Calculated properties

Compound, Space group, System, Theory, Remark, Result
La2TiRh4Si3, "C222, orthorhombic", "Zn_Si center (4-fold site), 1 of 9 replaced", DFT-r2SCAN, -, D(E) averaged from about 0.4 eV below to about 0.4 eV above E_F 0.667 states/eV per atom
Nb2Fe3Co, "R-3m, rhombohedral", "Ni_Co center, 1 of 4 replaced", DFT-PBEsol, -, D(E) averaged from about 0.4 eV below to about 0.4 eV above E_F 1.270 states/eV per atom; spin polarization near the Fermi level 4.03 %; total spin moment m_s of the cell 10.18 μ_B; largest local spin magnetic moment μ_spin 1.075 μ_B
TaTi3C4, "Cmmm, orthorhombic", "V_Ti^{0} center (site 1 of 2), periodic cell with 32 atoms", DFT-HSE06, -, D(E) averaged from about 0.4 eV below to about 0.4 eV above E_F 0.179 states/eV per atom
Y3Cu9Al2, C2/m, "neutral Al-on-Cu antisite (10-fold site), 28-atom cell", DFT-HSE06, -, D(E) averaged from about 0.4 eV below to about 0.4 eV above E_F 0.403 states/eV per atom
VMoC, "P3m1, trigonal", -, DFT-r2SCAN, -, D(E) averaged from about 0.4 eV below to about 0.4 eV above E_F 0.487 states/eV per atom
La3ZnO6, "Cmc2_1, orthorhombic", "Ga_Zn center, 1 of 4 replaced", DFT-r2SCAN, -, D(E) averaged from about 0.4 eV below to about 0.4 eV above E_F 0.782 states/eV per atom
DyCoIn5, P4/mmm, "Mg substituting for In (12-fold site), 1 in 20", DFT-r2SCAN, -, D(E) averaged from about 0.4 eV below to about 0.4 eV above E_F 0.676 states/eV per atom; spin polarization near the Fermi level -41.95 %; total spin moment m_s of the cell 18.71 μ_B; largest local spin magnetic moment μ_spin 4.709 μ_B
ordered Zr0.5Ti0.5B2, "P6/mmm, hexagonal", "Nb_Ti center, 25% Nb substitution", DFT (LDA), -, D(E) averaged from about 0.4 eV below to about 0.4 eV above E_F 0.163 states/eV per atom
Y2Pt9Ag, "P4/mmm, tetragonal", -, DFT-r2SCAN, -, D(E) averaged from about 0.4 eV below to about 0.4 eV above E_F 0.763 states/eV per atom
BaAuIn2Ge, "I4mm, tetragonal", "In_Au^{0} center, periodic cell with 25 atoms", r2SCAN+SOC, -, D(E) averaged from about 0.4 eV below to about 0.4 eV above E_F 0.293 states/eV per atom
ordered Zr0.375Ti0.625N, "F222, orthorhombic", "P_N center (site 2 of 5), 1 of 16 replaced", DFT-HSE06, -, D(E) averaged from about 0.4 eV below to about 0.4 eV above E_F 0.324 states/eV per atom
NbVW2, "F-43m, cubic", -, BLYP, -, D(E) averaged from about 0.4 eV below to about 0.4 eV above E_F 0.831 states/eV per atom
BaSr, P63/mmc, "K substituting for Ba, 1 in 18", DFT-HSE06, -, D(E) averaged from about 0.4 eV below to about 0.4 eV above E_F 1.247 states/eV per atom
ordered HfSb0.5As0.25P0.25, "P-3m1, trigonal", -, DFT-PBEsol, doubtful, D(E) averaged from about 0.4 eV below to about 0.4 eV above E_F 0.247 states/eV per atom
Sc3Co2Al4, "P-6, hexagonal", "Sn_Al center (8-fold site), 1 of 12 replaced", DFT-r2SCAN, doubtful, D(E) averaged from about 0.4 eV below to about 0.4 eV above E_F 0.474 states/eV per atom; spin polarization near the Fermi level -12.17 %; total spin moment m_s of the cell 0.508 μ_B; largest local spin magnetic moment μ_spin 0.921 μ_B
Y8Si3Te3Se, "R-3m, rhombohedral", "Se_i^{0} center, periodic cell with 30 atoms", r2SCAN+D3(BJ), -, D(E) averaged from about 0.4 eV below to about 0.4 eV above E_F 0.307 states/eV per atom